Simulation summary

TiCoAl2 (R-3m) by EAM (force field) (remark: doubtful: the cell is unstable against strain in DFT) → compression modulus 85 GPa
KV2Br2Cl4 (No. 5) by DFT (LDA) → theoretical energy band gap 0.0 eV
PuReB2 (No. 62) by DFT (LDA) → near-Fermi-level density of states (DOS, window half-width ≈ 0.4 eV) 1.450 states/eV per atom, maximum site-projected spin moment 3.892 μB
NbMo2Si6 (No. 21), Mo-site Hf (HfMo), 1 in every 8 substituted by r2SCAN+rVV10+SOC (remark: doubtful: it includes the strain energy of another functional's geometry) → substitution energy 0.0 eV
(11-20) Cu6InSn surface (No. 187), d_slab = 13.6 Å by r2SCAN+D3(BJ) → E_vac − E_F 4.4 eV
Ni2HfGe2 (I4/mmm) by PBEsol+DMFT → largest paramagnetic-state d-shell local moment at long times 0.063 μB, highest instantaneous on-site magnetic moment of the d electrons 0.968 μB
AuCu6Sn5 (No. 187), Cu-site Pd (PdCu) (site 1 of 3), 1 in every 18 substituted by MACE-MPA-0 (machine-learned potential) → substitution energy -1.0 eV
(101) Mg2Y3Sc surface (No. 123), d_slab = 13.9 Å by DFT (LDA) (remark: doubtful: it includes the strain energy of another functional's geometry) → surface energy σ 1.1 J/m^2
(110) SnCoGe surface (No. 216), d_slab = 18.7 Å by HSEsol → theoretical energy band gap 0.0 eV
Ga8Te3Se3S2 (Cm) by r2SCAN+D3(BJ) → lattice parameter along the a axis 33.55 angstrom, unit-cell edge length b 3.842 angstrom, unit cell dimension c 6.617 angstrom
Al13Ge2P10Sb5 (C2), far pair by DFT-PBEsol → pairwise interaction energy ΔE_int (positive = repulsive) -0.185 eV
Pd3Al (No. 127), Pd-site Zn (ZnPd) (site 1 of 3), 1 in every 24 substituted by DFT-HSE06 → near-Fermi-level density of states (DOS, window half-width ≈ 0.4 eV) 0.314 states/eV per atom
YCuAl (No. 189), neutral vacancy on the Cu sublattice (VCu) (next to 3 Al and 6 Y), pure-element reservoirs, 27-atom supercell by DFT-PBEsol → formation energy 1.1 eV
(100) Mn3Ga2Al2 surface (No. 12), d_slab = 12.1 Å by DFT (LDA) → E_vac − E_F 4.6 eV
Li3As (No. 194), neutral Ar interstitial (Ar_i), 24-site supercell, μ_As at the As-rich limit by MACE-MPA-0 (machine-learned potential) (remark: doubtful) → formation energy 0.9 eV
fluorite-type AuIn2, Au-site Mn (MnAu), 1 in every 8 substituted by DFT (LDA) (remark: doubtful: a missing or small moment may come from starting with too little spin, or none) → near-Fermi-level density of states (DOS, window half-width ≈ 0.4 eV) 0.458 states/eV per atom
Ni2CuAl2 (R3m), (11-20) surface, 5.3 Å film by DFT-HSE06 (remark: doubtful: it includes the strain energy of another functional's geometry) → surface energy σ 1.6 J/m^2
TaSn2 (I4/mcm), (101) surface, 10.8 Å film by optB88-vdW → near-Fermi-level density of states (DOS, window half-width ≈ 0.2 eV) 0.589 states/eV per atom
Ru2PtCuAl2 (No. 123), Pt-site Zn (ZnPt), 1 in every 4 substituted by DFT-HSE06 → substitution energy 1.3 eV
(110) RhNiZn2 surface (No. 225), d_slab = 8.2 Å by DFT-r2SCAN → ⟨d_NN⟩ 2.512 angstrom, slab thickness d between the centres of the outermost atoms 6.516 angstrom, minimum nearest-neighbour distance 2.475 angstrom
Li4SeO5 (C2/c) by DFT-PBEsol → E_f -1.7 eV atom⁻¹
(100) Rb2HgGeSe4 surface (No. 82), d_slab = 11.6 Å by DFT-HSE06 → theoretical energy band gap 2.2 eV
InSn3 (No. 139) by DFT-r2SCAN (remark: doubtful: it relaxed to a cell whose proportions differ from the given one's by over 8%) → near-Fermi-level density of states (DOS, window half-width ≈ 0.2 eV) 0.459 states/eV per atom, mean Fermi velocity ⟨v_F⟩ 13.17 10⁵ m/s
Ni5PdAgBi (No. 38) by PET-OMat-S (machine-learned potential) → cell volume per atom 14 Å³ per atom
NaHf2VF11 (C2/m), Br substituting for F (site 1 of 5), 1 in 22 by DFT-PBEsol → total spin magnetic moment of the cell 6 μB, maximum site-projected spin moment 2.345 μB
CePd2Si2, film, in (100) orientation,, thickness ~8 Å, Sr replacing the outermost Ce atoms by DFT-PBEsol → E_vac − E_F 3.7 eV
SnZrS2Se2 (No. 2) by rev-vdW-DF2 → cell volume per atom 25 Å³ per atom
WCr, film, in (001) orientation,, around 13 Å thick, {110} surface in the parent cubic setting, substitutional Ti on the outermost Cr sites by DFT-HSE06 → theoretical energy band gap 0.0 eV
(11-20) Ca2MgO3 surface (No. 164), d_slab = 4.9 Å by DFT-PBEsol → surface energy σ 1.7 J/m^2
(110) WRu2Al surface (No. 225), d_slab = 4.3 Å by BLYP → near-Fermi-level density of states (DOS, window half-width ≈ 0.2 eV) 0.538 states/eV per atom
Sc2Cu2Bi (P4/mbm) by DFT (LDA) (remark: doubtful: it includes the strain energy of another functional's geometry) → E_f -0.3 eV atom⁻¹
NiCu3 (I4/mmm), (100) surface, 5.3 Å film by DFT-PBEsol → E_vac − E_F 4.9 eV